Computed values

According to harmonic transition-state theory on optB88-vdW//rev-vdW-DF2, the reaction SiN(C(CH3)(NCH3))(CH3)* → Me-amd* + Si* on Ru(10-15) (Me-amd: N,N'-dimethylacetamidinate) (remark: the same calculation in rev-vdW-DF2 missed its lab check on barriers) has a log10 of the forward rate constant in s⁻¹ (200 °C) of 8.0, a log10 of the forward rate constant in s⁻¹ (300 °C) of 8.8, a log10 of the forward rate constant in s⁻¹ (400 °C) of 9.4 and a log10 of the backward rate constant in s⁻¹ (300 °C, per site at unit coverages) of 4.3. At the harmonic transition-state theory on optB88-vdW//rev-vdW-DF2 level, MoOBr3(a) → MoBr3(a) + O(a) on the Mo(110) surface with a preadsorbed oxygen density of 8.0 atoms/nm² (simulation cell of 1.12 nm² in the surface plane) (remark: the same calculation in rev-vdW-DF2 missed its lab check on clean surfaces' barriers; the layer rearranges into a higher form than its reference, and a lower one may exist; the barrier may be far too high, as the top wasn't joined to the reactant; no saddle, as the path falls straight to the products; may be too fast, as any rise to the separated fragments isn't counted) shows a log10 of the forward rate constant in s⁻¹ (200 °C) of 6.2, a log10 of the forward rate constant in s⁻¹ (300 °C) of 7.2 and a log10 of the forward rate constant in s⁻¹ (400 °C) of 7.9. According to harmonic transition-state theory on optB88-vdW//rev-vdW-DF2, the reaction RhCl2* → RhCl* + Cl* on Rh(111) precovered with 15.9 Si per nm² (1.01 nm² cell) (remark: the same calculation in rev-vdW-DF2 missed its lab check on clean surfaces' barriers; a bond is so stretched that an adsorbate may be little more than its pieces) has a log10 of the forward rate constant in s⁻¹ (200 °C) of 9.0, a log10 of the forward rate constant in s⁻¹ (300 °C) of 9.6 and a log10 of the forward rate constant in s⁻¹ (400 °C) of 10.1.